Calculations on the Si knock-on in Si₂N₂O (sinoite structure, axes c < b < a, bonded to 3 N and 1 O, 200-atom cell at 0 K, kicked about 3° off the line of one of its bonds, away from that neighbour, 68° from pointing at a bonded neighbour, 81° from the c axis, on a line that passes 1.6 Å from the N atom 0.7 Å ahead, one trajectory after a recoil of 42.8 eV) with r2SCAN molecular dynamics yield an O–Si distance of closest approach in the simulation cell of 1.42 Å and a shortest Si-Si interatomic distance in the supercell during the trajectory of 1.83 Å. Calculations on nitrogen in an interstitial position in ordered Hf₀.₅Zr₀.₅O₂ (Pc, #7) (net spin 1 μB at charge -2 and 0 μB at charge -3) with DD-r2SCAN (remark: one charge is never the lowest (negative U); the same atoms are lower as another defect; the host also self-traps holes; such values missed their lab check) yield a photon energy of vertical emission on hole capture at charge -3, if radiative of 1.66 eV and a Franck-Condon photoionization energy for hole release from charge -2 of 4.88 eV.